DFT results

Crystal	Case	Theory	Remark	¹H isotropic hyperfine coupling constant [MHz]	Principal ¹H hyperfine coupling constant of least magnitude [MHz]	¹H hyperfine coupling tensor principal component (intermediate in magnitude) [MHz]	Principal hyperfine parameter A_ii of ¹H (largest in magnitude) [MHz]
amorphous InGaZnO4	H atom (neighbours Zn at 1.62 Å (which has 2 O); nearest O at 2.93 and 2.94 Å; H at 1.80 Å) with the most spin in its sphere at an O vacancy holding two H (charge +1; as two H on metals; the missing O was bonded to 1 Ga and 2 Zn; nearest metals Zn at 1.7 Å, Zn at 2.6 Å, Ga at 3.5 Å, Zn at 3.5 Å and Zn at 3.5 Å)	r²SCAN	a learned potential made the glass; this form is never the stable one in HSE06	717	713	716	721